Calculated properties

| crystal | case | theory | remark | ¹⁷O quadrupolar coupling constant C_Q [MHz] |
|---|---|---|---|---|
| reduced-density amorphous InGaZnO4 (ρ = 4.75 g cm⁻³) | O atom (bonded to 1 In and 3 Zn; 3.28 Å from the defect) at interstitial H (charge +1; as a hydroxyl; nearest metals In at 2.6 Å, In at 2.6 Å, Ga at 2.8 Å, Zn at 3.4 Å and In at 3.5 Å) | LAK on r2SCAN geometries | such values missed their lab check; a learned potential made the glass | 1.76 |